DFT results

crystal, system, method, remark, result
bare W(110), "reaction [C3H7O]* + HfCl4 → Cl* + [C3H7O]HfCl3 at a full inhibitor layer of isopropanol (bound by iPrOH → C3H7O* + ½ H2; 4.0 per nm²), 1.48 nm² cell, gas at 10 Pa", transition-state theory on r2SCAN+rVV10, not checked against measurements; a higher saddle may lie on the way; an unconfirmed saddle; with estimated vibrations, log10(A / s⁻¹) for the reaction from the adsorbed state at 250 °C 11.8; log10(k/s⁻¹) from the adsorbed state at 250 °C -0.4
hydroxylated monoclinic ZrO2(-111) with 4.5 bridging OH nm⁻², "reaction O-H* + MoO2Cl2 → O-MoO2Cl* + HCl at a full inhibitor layer of butanal (bound by butanal + H* → C4H9O*; 3.0 per nm²), lateral cell area 1.33 nm², under 10 Pa of gas", transition-state theory on r2SCAN+rVV10, "not checked against measurements; a lower path may exist; from a constrained structure, not a true saddle; the top may be a constrained point on the way into the layer; with estimated vibrations", log10(A / s⁻¹) for the reaction from the adsorbed state at 400 °C 13.6; log10(k/s⁻¹) from the adsorbed state at 400 °C 5.7
bare Ru(0001), "reaction Hf(NEtMe)4 → Hf(NEtMe)3* + NEtMe* (Hf(NEtMe)4 = tetrakis(ethylmethylamido)hafnium) at a full inhibitor layer of 3-hexyne (bound by hexyne → C6H9* + ½ H2; 3.2 per nm²), 1.57 nm² cell, gas at 10 Pa", transition-state theory on r2SCAN+rVV10, "not checked against measurements; from a constrained structure, not a true saddle; the inhibitors move aside, over an unknown barrier; with estimated vibrations", log10(A / s⁻¹) for the reaction from the adsorbed state at 250 °C 9.7; log10(k/s⁻¹) from the adsorbed state at 250 °C -33.4
clean (111) surface of copper, "reaction Ru(dmbd)(CO)3 → Ru(dmbd)(CO)2* + CO* (Ru(dmbd)(CO)3 = tricarbonyl(2,3-dimethylbutadiene)ruthenium) at a full inhibitor layer of acetic acid (bound by AcOH → C2H3O2* + ½ H2; 6.7 per nm²), less one molecule per cell,, lateral cell area 1.48 nm², under 10 Pa of gas", transition-state theory on r2SCAN+rVV10, "not checked against measurements; a higher saddle may lie on the way; a surface atom is drawn up, over an unknown barrier; an unconfirmed saddle; with estimated vibrations", log10(A / s⁻¹) for the reaction from the adsorbed state at 250 °C 11.1; log10(k/s⁻¹) from the adsorbed state at 250 °C -13.5
bare TiN(100), "reaction [C4H7O]* + Ru(EtCp)2 → EtCp* + [C4H7O]Ru(EtCp)* (Ru(EtCp)2 = bis(ethylcyclopentadienyl)ruthenium) at a full inhibitor layer of butanal (bound by butanal → C4H7O* + ½ H2; 5.6 per nm²), less one molecule per cell,, 1.78 nm² cell, gas at 10 Pa", transition-state theory on r2SCAN+rVV10, "not checked against measurements; from a constrained structure, not a true saddle; with estimated vibrations", log10(A / s⁻¹) for the reaction from the adsorbed state at 250 °C 13.5; log10(k/s⁻¹) from the adsorbed state at 250 °C -27.2
amorphous SiO2 with 4.1 OH per nm², "reaction [C4H12NSi]* + Ru(PhEt)(Et-chd) → [C4H12NSi]Ru(PhEt)* + Et-chd (Ru(PhEt)(Et-chd) = (1-ethyl-1,4-cyclohexadiene)(ethylbenzene)ruthenium) at a full inhibitor layer of bis(dimethylamino)dimethylsilane (bound by SiMe2(NMe2)2 + H* → SiC4H12N* + C2H7N; 2.1 per nm²), less one molecule per cell,, 1.45 nm² cell, gas at 10 Pa", transition-state theory on r2SCAN+rVV10, "not checked against measurements; a spectator ligand has slipped on or left its metal; from a constrained structure, not a true saddle; one patch of a glass that a learned potential made; the reference layer relaxed to a lower form; the slab has a lower form; the true top may be higher; with estimated vibrations", log10(A / s⁻¹) for the reaction from the adsorbed state at 250 °C 13.0; log10(k/s⁻¹) from the adsorbed state at 250 °C -22.4
amorphous Al2O3 with 7.2 OH/nm², "reaction O-H* + MoCl5 → O-MoCl4* + HCl at a full inhibitor layer of ethanol (bound by EtOH + OH* → C2H5O* + H2O; 5.4 per nm²), lateral cell area 1.11 nm², under 10 Pa of gas", transition-state theory on r2SCAN+rVV10, "not checked against measurements; from a constrained structure, not a true saddle; one patch of a glass that a learned potential made; the slab has a lower form; with estimated vibrations", log10(A / s⁻¹) for the reaction from the adsorbed state at 400 °C 13.2; log10(k/s⁻¹) from the adsorbed state at 400 °C -1.6
amorphous HfO2 with 6.7 OH per nm², "reaction Hf(OtBu)4 → Hf(OtBu)3* + OtBu* (Hf(OtBu)4 = tetrakis(tert-butoxo)hafnium), 2.39 nm² cell, gas at 10 Pa", transition-state theory on r2SCAN+rVV10, "this method missed its lab check on sticking probabilities; a higher saddle may lie on the way; an approximate top, which may be no true saddle; one patch of a glass that a learned potential made; with estimated vibrations", log10(A / s⁻¹) for the reaction from the adsorbed state at 250 °C 12.7; log10(k/s⁻¹) from the adsorbed state at 250 °C 3.3